NaMnF3 (Pnma); B3LYP (remark: in its own antiferromagnetic order); total magnetic moment per atom 0.00 μB per atom
tolbachite (CuCl2); vdW-DF2 (remark: in its own antiferromagnetic order); total magnetic moment per atom 0.00 μB per atom
DyFeO3 orthoferrite; HSE06 (remark: in its own antiferromagnetic order; 4f moments left out); total magnetic moment per atom 0.00 μB per atom
LaNiO2 (P4/mmm, tetragonal); PBEsol (remark: in its own antiferromagnetic order); total magnetic moment per atom 0.00 μB per atom